Within r2SCAN, orthorhombic Ir2NiW (space group Pmmm) is found to have a field gradient Vzz (Ir) of 5.14 ×10²¹ V/m², a field gradient's asymmetry (Ir) of 0.34, a quadrupole coupling size (Ir) of 101 MHz and a highest NQR line (Ir) of 51.7 MHz.
Within r2SCAN, tetragonal AlPt6Ta (space group P4/mmm) is found to have a field gradient Vzz (Ta) of 0.40 ×10²¹ V/m², a quadrupole coupling size (Ta) of 30.9 MHz and a highest NQR line (Ta) of 6.62 MHz.
Within r2SCAN, tetragonal AgMgBa4 (space group P4/mmm) is found to have a field gradient Vzz (Mg) of 0.07 ×10²¹ V/m², a quadrupole coupling size (Mg) of 0.325 MHz, a highest NQR line (Mg) of 0.097 MHz and a field gradient Vzz (Ag) of 1.33 ×10²¹ V/m².
Within r2SCAN, La5Zn2Ge (space group I4/mcm) is found to have a field gradient Vzz (Zn) of 2.51 ×10²¹ V/m², a field gradient's asymmetry (Zn) of 0.68, a quadrupole coupling size (Zn) of 7.40 MHz and a highest NQR line (Zn) of 2.06 MHz.